Task: estimate the the Wannier-Mott model (on r2SCAN's masses and permittivity) result for chalcopyrite LiGaTe2 in I-42d (remark: by the Wannier-Mott model).
Answer: calculated exciton binding energy included in the optical gap 0.05 eV

Q: What does the Wannier-Mott model (on r2SCAN's masses and permittivity) give for Sr4As2O in I4/mmm, tetragonal (remark: by the Wannier-Mott model)?
A: The calculated exciton binding energy included in the optical gap is 0.05 eV.

Task: estimate the the Wannier-Mott model (on r2SCAN's masses and permittivity) result for Mg4ZnSe5 in R3m (remark: by the Wannier-Mott model).
Answer: calculated exciton binding energy included in the optical gap 0.09 eV

Q: What does the Wannier-Mott model (on r2SCAN's masses and permittivity) give for Ga2MgGeN4 in I-42m, tetragonal (remark: by the Wannier-Mott model)?
A: The calculated exciton binding energy included in the optical gap is 0.08 eV.

Q: What does the Wannier-Mott model (on r2SCAN's masses and permittivity) give for Sc2GeTe4 in R-3m (remark: by the Wannier-Mott model)?
A: The calculated exciton binding energy included in the optical gap is 0.03 eV.

Task: estimate the the Wannier-Mott model (on r2SCAN's masses and permittivity) result for ordered Mg0.25Hg0.75S in P-43m, cubic (remark: by the Wannier-Mott model).
Answer: calculated exciton binding energy included in the optical gap 0.02 eV

Task: estimate the the Wannier-Mott model (on r2SCAN's masses and permittivity) result for Mg3ZnTe4 in P-43m (remark: by the Wannier-Mott model).
Answer: calculated exciton binding energy included in the optical gap 0.06 eV

Q: What does the Wannier-Mott model (on r2SCAN's masses and permittivity) give for NbNaN2 in R-3m, rhombohedral (remark: by the Wannier-Mott model)?
A: The calculated exciton binding energy included in the optical gap is 0.05 eV.